Simulation summary

## TiV3N (No. 123)
PET-OMAD-S (machine-learned potential) results
remark: doubtful: the cell and its end members may not have kept one structure
energy of mixing from Ti4N and V4N in the Pm-3m structure: 18.95 meV/atom

## Bi2Sb3GaTe9 (No. 8)
N12 results
density of states within about 0.4 eV of the Fermi level: 0.186 states/eV per atom

## Sc3AuGa2 (No. 123)
DFT-r2SCAN results
volume: 19.0 Å³/atom

## Hf2S3 (C2/m), (010) surface, 10.6 Å film
WC results
theoretical band gap: 0.00 eV

## Ca2BiS (No. 166), substitutional O on the S site (O_S), 1 of 7 replaced
HSE03 results
density of states within about 0.4 eV of the Fermi level: 0.166 states/eV per atom

## Ba2BiI (No. 166), substitutional Ca on the Ba site (Ca_Ba), 1 of 14 replaced
DFT-r2SCAN results
substitution energy: 0.59 eV

## Li2ZnSnSe4 (No. 7)
vdW-DF-cx results
theoretical widest gap near the Fermi level: 1.631 eV
theoretical gap between filled and empty levels: 1.631 eV
experiment: band gap = 2.0 eV (monoclinic)

## Ba2IrPdIn4 (Amm2), (010) surface, 9.0 Å film
DFT-PBEsol results
work function: 3.36 eV

## MgPbBr4 (No. 10), sheet, 1 ML
DFT (LDA) results
electron affinity: 4.02 eV

## Sc5Co2 (No. 15)
DFT-HSE06 results
density of states within about 0.4 eV of the Fermi level: 0.793 states/eV per atom

## BaI4 (No. 2)
DFT-PBEsol results
energy of formation: -1.34 eV/atom

## MoWIr2Rh6Ni6 (No. 121)
DFT-HSE06 results
remark: doubtful: the cell isn't fully relaxed
theoretical band gap: 0.00 eV

## Sc2RhGa3 (No. 194)
DFT-HSE06 results
remark: doubtful: it includes the strain energy of another functional's geometry
energy of formation: -0.89 eV/atom

## MnFeAl2 (No. 119), substitutional Zn on the Al site (Zn_Al) (site 2 of 2), 1 of 18 replaced
DFT-r2SCAN results
density of states within about 0.4 eV of the Fermi level: 0.486 states/eV per atom
spin polarisation near the Fermi level: -55.64 %
net spin moment of the cell: 49.05 μB
largest spin moment on one atom: 3.258 μB

## Ti (No. 12), substitutional Sc impurity (Sc_Ti) (site 1 of 2), 1 of 36 replaced
r2SCAN+SOC results
remark: doubtful: it includes the strain energy of another functional's geometry
substitution energy: 0.37 eV

## Y3NiAl3Ge2 (No. 189), (10-10) surface, film 11.9 angstroms in thickness
vdW-DF results
work function: 2.73 eV

## melilite-type Ba2CuGe2O7, substitutional N on the O site (N_O) (next to 2 Ge), 1 of 28 replaced
DFT-PBEsol results
net spin moment of the cell: 5 μB
largest spin moment on one atom: 0.679 μB

## SbSe2 (No. 2)
rev-vdW-DF2 results
volume: 28.4 Å³/atom

## Au2Ag3 (No. 43)
DFT-r2SCAN results
energy of formation: -0.03 eV/atom

## RbAgBr3 (No. 87), neutral Ag monovacancy (V_Ag) (site 2 of 2), 30-atom host supercell, chemical potentials taken from the elemental phases
DFT-PBEsol results
defect formation energy: 1.37 eV

## PtTe (No. 131), (101) surface, film 3.4 angstroms in thickness
HISS results
theoretical band gap: 0.00 eV
experiment: bulk PtTe (orthorhombic): band gap = 0 eV (a metal, no gap)

## CsRbAg2Br6 (No. 119)
DFT-r2SCAN results
density: 4.748 g/cm³
mean distance to the nearest neighbour: 2.831 Å
lattice constant a: 7.610 Å
lattice constant c: 11.03 Å
mean distance from Rb to its 12 nearest neighbours: 3.840 Å
mean distance from Cs to its 12 nearest neighbours: 3.840 Å

## Ti4Ag3 (No. 139), (110) surface, film 6.1 angstroms in thickness
DFT-PBEsol results
surface energy: 1.93 J/m2

## ScAsO3 (R3m)
DFT-HSE06 results
elastic constant C44: 23.95 GPa
Poisson's ratio (Hill average): 0.340
longitudinal speed of sound in a polycrystal: 5.994 km/s
transverse speed of sound in a polycrystal: 2.949 km/s
elastic Debye temperature: 403.2 K